First-principles data

hydroxylated (0001) slab of wurtzite ZnO (bridging OH: 5.6 nm⁻²), Zn atom (in HOZn; bonded to O, and to 2 O of the surface) of the adsorbed product of the step O-ZnEt* + OH → O-Zn(OH)* + Et (earlier: ZnEt2 binds at O-H and loses Et as C2H6), surface coverage 0.92 nm⁻²
functional: r²SCAN on r²SCAN+rVV10 geometries
remark: the slab has an unscreened polarization field; the product may have lower forms
initial-state Bader charge of Zn (no core hole): 1.20 e
Zn Bader charge (core-hole state, incl. hole charge): 1.77 e
Bader electrons gained by the adsorbate upon core-hole creation (overestimates the charge transfer): 0.38

interstitial Zn in amorphous GeO2, charge: +2, configurational average over supercells
functional: r²SCAN
remark: a learned potential made the glass
Bader charge of Zn at the migration saddle point: 1.38 e
total spin magnetic moment at the top of the migration barrier: 0.0 Bohr magnetons
shortest interatomic distance to Zn at the migration transition state: 1.93 angstrom
network deformation energy of the glass in the activated state of the diffusion hop: 2.72 eV